Simulation summary

1. CoZrP in Pnma, crystal structure from r2SCAN, cell edges b, a, c in order of increasing length: r²SCAN Sharvin conductance per unit area through the (111) plane 0.0671 ×10¹⁵ S/m²
2. gaseous CrBr3, name: chromium tribromide: CCSD(T)//ωB97X-D3(BJ) (remark: not checked against measurements) vertical ionisation energy (VIE) 9.90 eV, VEA 3.29 eV, EA (adiabatic) 3.87 eV, E(neutral) − E(anion) at the anion's equilibrium geometry 4.41 eV
3. gaseous WCl3, name: tungsten trichloride: binary-encounter-Bethe (BEB) theory on Hartree-Fock orbitals with an ωB97M-V threshold (remark: not checked against measurements; Hartree-Fock's electronic state may differ from DFT's) maximum total electron-impact ionization cross section 13.7 Å², incident electron energy at maximum ionization cross section 71 eV
4. low-density non-crystalline InGaZnO4 (mass density 4.75 g/cm³), O atom (of a hydroxyl; neighbours Zn at 1.96 Å (which has 4 O), Zn at 2.02 Å (4 O), In at 2.52 Å (5 O); H at 0.963 Å; 0.96 Å from the defect) at interstitial H (charge +1; as a hydroxyl; nearest metals Zn at 2.6 Å, Zn at 2.6 Å and In at 3.1 Å): LAK with a full core hole on r²SCAN geometries (remark: such values missed their lab check; a learned potential made the glass) defect-induced shift of the same atom's O K-edge onset 2.17 eV, O K-edge XANES centroid shift (same atom, with defect minus without) 0.59 eV
5. N dangling bond (back-bonded to two Si) near the nitrided SiO2/Si(110) interface, 0.3 Å into the amorphous SiO2 from interface 2, total charge 0, reaction: N• + H2 → N-H + H: r²SCAN+rVV10 (remark: one path at one site in one model; the released atom ends up bonded, not free; not checked against measurements) energy barrier from the initial state to the transition state 0.61 eV, barrier height for the reverse reaction 1.52 eV, energy of the final state relative to the initial state -0.90 eV
6. Mo in Im-3m, free-standing 0.75 nm diameter [100] nanowire, 9 atoms per repeat, 300 K, current along the wire: PBEsol on rescaled r²SCAN geometries (remark: not checked against measurements; functionals differ widely on its moments) ballistic conductance at -0.2 eV relative to the Fermi level 11.9 G₀, ballistic conductance at -0.1 eV relative to the Fermi level 13.5 G₀, ballistic conductance at +0.1 eV relative to the Fermi level 11.9 G₀, ballistic conductance at +0.2 eV relative to the Fermi level 10.4 G₀
7. adsorbate-free Cu(111), O atom (in C3H9GeO3; bonded to C and Ge, and to Cu of the surface; one of 2 alike) of reacted Ge(OMe)4 (split into C3H9GeO3 (on Cu) and CH3O (on Cu)), surface coverage 1.14 nm⁻²: PBEsol ΔSCF on r²SCAN+rVV10 geometries (remark: not checked against measurements; other products may be lower) core-level O 1s binding-energy shift (relative to O bonded to C and Ge in gaseous Ge(OMe)4, after adding the adsorbate-free surface's work function) -1.54 eV
8. polar orthorhombic (Pca21) Hf0.5Zr0.5O2 with Y on 6.25% of the cation sites and compensating vacancies on 1.56% of the O sites, (001) film at +1% biaxial strain, one quasi-random Hf15Zr15Y2O63 cell, uniform polarization reversal through the tetragonal structure: r²SCAN+rVV10 (remark: this method missed its lab check; the tetragonal structure is no minimum here, so the path may pass by others; real films switch at far lower fields) Ec (intrinsic, max. path slope, forward) 10.4 MV/cm, Ec,int from the path's maximum slope, backward direction 8.8 MV/cm
9. gaseous TeOF, name: fluorooxotellurium: ωB97M-V//ωB97X-D3(BJ) weight of Te-centered 5p orbitals in the vertical-ionization hole orbital 62 %, weight of O-centered 2p orbitals in the vertical-ionization hole orbital 31 %, weight of F-centered 2p orbitals in the vertical-ionization hole orbital 5 %, RMS radius of the orbital vacated by vertical ionization 1.6 Å
10. H at an interstitial site in amorphous In-Zn oxide (In:Zn = 1:2 at. ratio), EF − E_CBM = 0, Δμ = 0 with respect to ½H2: r²SCAN (remark: a learned potential made the glass; not checked against measurements) SD of E_form over sites (charge state +1) 0.22 eV
11. vacancy-compensated layered hexagonal Al0.67Sc0.33N (buckling fixed at zero, 12.5 cation% Zn, 4.17% of N sites vacant), no applied stress, one SQS realization with cell contents Al26Sc16Zn6N46: r²SCAN+rVV10 (remark: not checked against measurements) E − Ewz 42.1 meV per formula unit
12. gas-phase ion-pair formation e⁻ + WCl5(OEt) → WCl4(OEt)⁺ + Cl⁻ + e⁻: PBE0-D3(BJ)//ωB97X-D3(BJ) (remark: not checked against measurements) thermochemical threshold at 0 K 6.69 eV
13. surface step CH3C(CH)CHC(CH2)CH3* + O* → CH3C(CH)CHC(CH)CH3* + OH* on the (10-15) face of ruthenium: harmonic transition-state theory on optB88-vdW//rev-vdW-DF2 (remark: the same calculation in rev-vdW-DF2 missed its lab check on barriers) log10 of the forward reaction rate per site in s⁻¹ at unit coverages and 200 °C -2.3, log10 of the forward reaction rate per site in s⁻¹ at unit coverages and 300 °C 0.4, log10 of the forward reaction rate per site in s⁻¹ at unit coverages and 400 °C 2.2, log10 kb (s⁻¹ per site, unit coverages) at 300 °C 0.5
14. platinum, V_{Pt}, at the lowest point of the migration energy curve: GGA-PBEsol (remark: this method missed its lab check) isotropic elastic dipole (positive for lattice expansion) -11.9 eV
15. amorphous In-Ga-Zn oxide (In:Ga:Zn = 1:3:6), Ga atom (bonded to 4 O; 3.77 Å from the defect) at an O vacancy (charge 0; the missing O was bonded to 1 Ga and 2 Zn; nearest metals Zn at 1.6 Å, Ga at 1.6 Å, Zn at 2.2 Å, Zn at 2.6 Å and Ga at 3.3 Å): r²SCAN (remark: not checked against measurements; a learned potential made the glass; with the core hole its sign may differ) initial-state gallium 1s core-electron binding energy minus its mean value in the film without defects 0.10 eV, defect-induced initial-state shift in the Ga 1s binding energy of the same atom 0.05 eV
16. Si-N bond-breaking reaction in wet etching of silicon nitride by aqueous F⁻ (cluster model Si(NHSiH3)2F-NHSiH3), associative pathway, 3 additional explicit waters, etchant concentration 1 mol/L: ωB97M-V/C-PCM//B3LYP-D4 (remark: this method missed its lab check; the change with temperature is unreliable; ωB97M-V's Si-N barriers are far below those from measured etch rates) log10 of the per-bond transition state theory rate in s⁻¹ at 80 °C in 1 M etchant -0.3
17. rock-salt MgO with 2 Be for Mg in 16 formula units, one quasi-random cell, (001) film at -1% biaxial strain, space group P1: HSE06 on r²SCAN+rVV10 geometries (remark: not checked against measurements) theoretical band gap Eg 6.57 eV
18. ferroelectric orthorhombic hafnium oxide, Ti_{Hf}, most stable geometry for each charge state: DD-r²SCAN (remark: not checked against measurements) defect relaxation volume for q = 0 -4.1 Å³, slope of the defect formation energy versus biaxial strain in the (001) plane (tensile positive) for charge state 0 85 meV/%, strain derivative of the defect formation energy under uniaxial tension along [100], charge state 0 12 meV/%
19. a shorted capacitor of tetragonal (P4mm) BaTiO3 (001) between SrO-ended SrRuO3(001) electrodes, 17 cation planes thick, ending in TiO2, at -2% biaxial strain, cubic perovskite SrRuO3 strained to fit the film, abrupt single-domain model, at the interface that the polarization points away from: r²SCAN+rVV10 (remark: not checked against measurements) interlayer spacing between the last cation layer of the film and the first electrode layer 2.01 Å, intralayer buckling of the electrode's 1st layer 0.12 Å, areal Bader charge density of the nearer half of the electrode 1.83 e/nm², average net Bader charge of the outermost O in the film -1.30 e, max. height of film O above the film's terminating cation layer 0.14 Å
20. dangling bond on an In atom bonded to two P and one O, close to the interface of In-terminated InP(001) with Al2O3, 0.4 Å into the InP from interface 2, the lower cation-terminated (001) face of InP against Al2O3, total charge 0, reaction: In• + H2O → In-OH + H: r²SCAN (remark: one path at one site in one model; the released atom ends up bonded, not free; the reactants have a lower arrangement; the products have a lower arrangement; only H's modes are counted; not checked against measurements) change in forward barrier height due to zero-point energy, for hydrogen -0.228 eV, zero-point energy of the transition state minus that of the reactant state, with deuterium -0.161 eV, change in reverse barrier height due to zero-point energy, H case -0.083 eV, change in reverse barrier height due to zero-point energy, D case -0.059 eV, ZPE correction to the reaction energy (H) -0.145 eV, zero-point energy contribution to ΔE of reaction, with deuterium -0.103 eV
21. OSG (SiCOH) with two methyl groups per three Si atoms (modeled as Si27C18O45H54), reaction Si-O + HCl → Si-Cl + H-O of one molecule with one Si-O bond, single site chosen for a low-energy transition state: bond length 1.63 Å, Si under attack with 3 O and 1 C neighbors, departing O with 2 Si neighbors and a bond angle of 140°: r²SCAN on r²SCAN+rVV10 geometries (remark: barely checked against measurements; the glass is a bond-switching model; probably about 0.2 eV too low, to judge by coupled cluster on molecules) barrier height ΔE‡ relative to the infinitely separated molecule and glass 1.04 eV, transition-state energy above the molecule's lowest state beside the bond 1.21 eV
22. a-WO3 with 4.1 OH/nm² (W native oxide model), reaction O-H* + Ru(EtCp)(NC4H4) → O-Ru(NC4H4)* + EtCpH (Ru(EtCp)(NC4H4) = (ethylcyclopentadienyl)(pyrrolyl)ruthenium), 1.46 nm² of surface per supercell: r²SCAN+rVV10 (remark: this method missed its lab check on barriers; a lower path may exist; one patch of a glass that a learned potential made) activation energy Ea referenced to the adsorbed state 1.55 eV, apparent barrier (transition state vs. separated reactants) 0.02 eV
23. gas-phase dissociation Zn(iPr) → Zn + iPr: ωB97M-V//ωB97X-D3(BJ) (remark: not checked against measurements) bond cleavage energy at 0 K 0.26 eV
24. a-InGaZnO (In:Ga:Zn = 10:1:1), In atom (bonded to 6 O; 3.54 Å from the defect) at an O vacancy holding one H (charge +1; as H on metal; the missing O was bonded to 4 In; nearest metals In at 2.1 Å, In at 2.2 Å, In at 2.3 Å, In at 2.6 Å and In at 3.5 Å): r²SCAN (remark: such values missed their lab check, which had only other elements; a learned potential made the glass) C_Q (e²qQ/h) of ¹¹⁵In -144 MHz, quadrupolar asymmetry parameter ηQ 0.53